First-principles data

Task: estimate the r2SCAN meta-GGA result for Y3Pd2In2 (Cmmm).
Answer: ΔH$_f$ -0.8 eV/atom

Q: What does r2SCAN meta-GGA give for CuPtF$_6$ (P$\bar{1}$, #2)?
A: The elastic tensor component C$_{44}$ is 19.9 GPa, the elastic tensor component C$_{55}$ is 45.2 GPa, the elastic tensor component C$_{66}$ is 26.7 GPa, the elastic tensor component C$_{14}$ is 4.2 GPa, the elastic tensor component C$_{15}$ is -9.2 GPa and the elastic tensor component C$_{16}$ is -9.2 GPa.

Q: What does r2SCAN meta-GGA give for Hf$_6$AlP$_2$ (P$\bar{6}$2m, #189)?
A: The ρλ along the worst axis is 64.4 ×10⁻¹⁶ Ω m².

Q: What does r2SCAN meta-GGA give for CoRh3Ga2 (P4/mmm)?
A: The interband ε$_2$ averaged over 800–2500 nm is 26.

Task: estimate the r2SCAN meta-GGA result for BaScMgSn$_2$ (I$\bar{4}$m2, #119).
Answer: plasma frequency 2.37 eV, RMS Fermi velocity 3.08 ×10⁵ m/s, ρ$_0$ × λ 28.9 ×10⁻¹⁶ Ω m², minimum unscreened plasma frequency 1.79 eV, maximum plasma frequency 3.22 eV and resistivity–mean free path product along the best axis 16.8 ×10⁻¹⁶ Ω m²

Q: What does r2SCAN meta-GGA give for Y$_6$ON$_5$ (C2/m, #12)?
A: The D(E$_F$) is 0.13 per eV per atom.

Q: What does r²SCAN+rVV10 shifted to the HSE06 gap give for Rb$_2$AgPSe$_4$ (P$\bar{1}$, #2)?
A: The n(589 nm) at 30° from the b axis is 2.35, the refractive index at 589 nm at 49° to the c axis is 2.37 and the principal refractive index at 589 nm (19° from a) is 2.47.

Task: estimate the r²SCAN+rVV10 result for NbSBr$_3$ (C2/c, #15).
Answer: calculated minimum vertical gap between the valence and conduction bands 1.09 eV

Q: What does r²SCAN shifted to the HSE06 gap give for BaCuBe2F8 (C2/m)?
A: The n (E ∥ b, λ = 589 nm) is 1.40, the principal refractive index at 589 nm (40° from a) is 1.41 and the refractive index at 589 nm at 47° to the c axis is 1.41.

Q: What does r2SCAN meta-GGA give for Sc$_4$NiIr$_2$ (R$\bar{3}$m, #166)?
A: The mean atoms-in-molecules (AIM) basin volume for Sc is 11.2 Å^3, the mean atoms-in-molecules (AIM) basin volume for Ni is 17.6 Å^3 and the mean atoms-in-molecules (AIM) basin volume for Ir is 32.8 Å^3.

Task: estimate the r2SCAN meta-GGA result for YTiIr (P4/nmm).
Answer: atomic volume 21 Å³ per atom

Q: What does r²SCAN+rVV10 give for K$_2$PbHgI$_4$ (C2/m, #12)?
A: The d$_{NN}$(Pb–I) is 3.18 Å, the d$_{NN}$(K–I) is 3.46 Å and the d$_{NN}$(K–Hg) is 3.78 Å.

Task: estimate the r²SCAN+rVV10 result for RbGeVTe$_3$ (P2$_1$/m, #11).
Answer: convex hull distance ΔE$_{hull}$ 42 meV per atom, cohesive energy of the solid 3.50 eV/atom, density ρ 5.18 g/cc and energy of formation including the spin-orbit interaction -0.600 eV/atom

Task: estimate the r²SCAN+U+rVV10 result for KMoCl$_6$ (C2/c, #15).
Answer: d$_{NN}$(Mo–Cl) 2.31 Å and d$_{NN}$(K–Cl) 3.18 Å

Q: What does r²SCAN+rVV10 give for LaSn$_3$Se$_6$ (P2$_1$/m, #11)?
A: The plasma frequency is 1.48 eV, the RMS Fermi velocity is 2.91 ×10⁵ m/s, the ρ$_0$ × λ is 69.2 ×10⁻¹⁶ Ω m², the minimum unscreened plasma frequency is 0.95 eV, the maximum plasma frequency is 1.92 eV and the resistivity–mean free path product along the best axis is 41.2 ×10⁻¹⁶ Ω m².

Task: estimate the r2SCAN meta-GGA result for Cs$_3$K$_2$IrO$_6$ (C2/m, #12).
Answer: principal EFG component V$_{zz}$ at the K site 4.09 ×10²¹ V/m², asymmetry parameter η of the K EFG tensor 0.18, K quadrupolar coupling constant C$_Q$ (absolute value) 5.96 MHz and highest ν$_{NQR}$(K) 3.00 MHz